- monoclinic ordered Ga₀.₂₅Al₀.₇₅N [No. 12]: DFT-HSE06 mean separation ⟨d⟩ between aluminum and its 6 closest neighbors 2.029 angstrom
- monoclinic AlGa₂In₃P₆ [No. 12]: DFT-PBEsol mean separation ⟨d⟩ between aluminum and its 6 closest neighbors 2.533 angstrom, mean separation ⟨d⟩ between gallium and its 6 closest neighbors 2.559 angstrom
- Cu3YAl2O6 [C2/m]: DFT-HSE06 mean separation ⟨d⟩ between aluminum and its 6 closest neighbors 1.943 angstrom, mean separation ⟨d⟩ between yttrium and its 6 closest neighbors 2.233 angstrom
- triclinic AlGa₃O₁₂Y₄ [No. 2]: DFT-HSE06 mean separation ⟨d⟩ between aluminum and its 6 closest neighbors 1.926 angstrom